Calculated properties

formula; symmetry; theory; result
CuRhYGe2; I-4m2, No. 119; DFT (r2SCAN); "single-crystal elastic constant C11 183 GPa; single-crystal elastic constant C12 73.5 GPa; single-crystal elastic constant C13 109 GPa; single-crystal elastic constant C33 192 GPa; single-crystal elastic constant C44 55.4 GPa; single-crystal elastic constant C66 33.8 GPa"
C5H7AgO2; P21/c; r2SCAN+rVV10; single-crystal elastic constant C46 -2.9 GPa